Simulation summary

r²SCAN ΔSCF on r²SCAN+rVV10 geometries run on bare GaAs(110), surface Ga atom (bonded to 3 As, and to Cl of the adsorbate; 0.3 Å below the adsorbate-free surface's top heavy atom) beside the adsorbed product of the step TiCl4 → TiCl3* + Cl*, coverage 0.74 per nm² (remark: its lab check passed, but had no case like this; the product may have lower forms) finished: ΔEB(Ga 2p3/2) relative to the substrate line = 0.13 eV, ΔBE_initial(Ga 2p3/2) vs. substrate peak = -0.20 eV, final-state component of the Ga 2p3/2 CLS (referenced to the substrate line) = 0.33 eV